When initially bare Ge(100), with buckled dimers (p(2×2)), after adsorbing 6.3 HCl per nm² (1.28 nm² cell) is calculated with r2SCAN+rVV10 (remark: a rebuilt layer, which a real surface needn't reach; from a provisional projection), the mean H-Ge ICOHP (added H bonded to 1 Ge) is -6.14 eV and the mean H-Ge bond order ICOBI (added H bonded to 1 Ge) is 0.91.

When interstitial F at the coincidence interface of tetragonal WSi2(110) with N-terminated TiN(111) (one solute atom per 0.71 nm², matched at 4:9 surface cells, rotated by 0.2°, TiN strained by 1.2% and 0.4%) is calculated with DFT (r2SCAN) (remark: not checked against measurements; an idealized interface, with no sites tried inside the TiN), the free-surface segregation energy from an interstitial site in bulk WSi2 (negative if bound) (solute on the WSi2 fracture surface) is -7.79 eV.

When the H + Sc system (two neutral atoms in free space) (lowest electronic state found) is calculated with scalar-relativistic r2SCAN, the highest occupied orbital energy (0.6 Å apart) is -4.23 eV, the highest occupied orbital energy (0.7 Å apart) is -4.25 eV, the highest occupied orbital energy (0.8 Å apart) is -4.18 eV, the highest occupied orbital energy (0.9 Å apart) is -4.09 eV, the highest occupied orbital energy (1 Å apart) is -4.01 eV and the highest occupied orbital energy (1.1 Å apart) is -3.96 eV.

When an O vacancy with added 2 F near the interface of amorphous Al2O3 on amorphous InGaZn4O7 (1.9 Å into the amorphous Al2O3 from interface 1) is calculated with hybrid DFT (HSE06) (remark: one site in one model; not checked against measurements), the binding energy (positive if bound) relative to 2 free F atoms (charge 0 before and after) is 12.05 eV.

When the gas-phase reaction Hf(NHMe)4 → Hf(NHMe)3 + NHMe is calculated with a collision-limit estimate on ωB97M(2)//PBE0-D3(BJ) (remark: not checked against measurements), the log10 of an upper bound on the high-pressure rate constant in s⁻¹ (200 °C) is -26.4, the log10 of an upper bound on the high-pressure rate constant in s⁻¹ (300 °C) is -18.5 and the log10 of an upper bound on the high-pressure rate constant in s⁻¹ (400 °C) is -12.9.

We ran harmonic transition-state theory on RPBE//rev-vdW-DF2 on Mo((CH₃)₃CN)(NH)* dissociation to Mo(NH)* + (CH₃)₃CN* on β-Mo₂N(001) (Mo/N-terminated) (remark: the program warned about an electronic state; only an estimate, as no saddle converged) and found that its log10 of the forward rate constant in s⁻¹ (200 °C) is -4.5, its log10 of the forward rate constant in s⁻¹ (300 °C) is -1.5, its log10 of the forward rate constant in s⁻¹ (400 °C) is 0.6 and its log10 of the backward rate constant in s⁻¹ (300 °C, per site at unit coverages) is 9.8.

We ran HSE06 (partly with r2SCAN force constants) + T-matrix on a Moᵢ center in GaAs (neutral) (remark: not checked against measurements; from a small supercell, whose images affect the defect strongly) and found that its resonant phonon-scattering frequency is 4.0 THz.

When [12̄10](101̄4) STGB of hcp Ru is calculated with RPBE (remark: the same calculation in r2SCAN missed its lab check), the grain boundary energy is 1.696 J/m².